First-principles data

SG4 run on Cu3AuCa2Ge4 (P-4m2), substitutional In impurity at the Au site (InAu), 1/4 substitution finished: DOS within ~0.4 eV of EF = 0.369 states/eV per atom
r²SCAN run on Cr7Se8 (C2/m) finished: DOS within ~0.4 eV of EF = 0.475 states/eV per atom, spin polarisation in the vicinity of the Fermi level = 9.33 %, max. atomic spin moment ms = 3.511 Bohr magnetons
r²SCAN+SOC run on Sc2PSb (P4/mmm) finished: DOS within ~0.4 eV of EF = 0.129 states/eV per atom
HSE run on Ge2Te3, substitutional Al impurity at the Ge site (AlGe) (4-fold site) in a sheet, with 3.57% aluminum finished: DOS within ~0.4 eV of EF = 0.342 states/eV per atom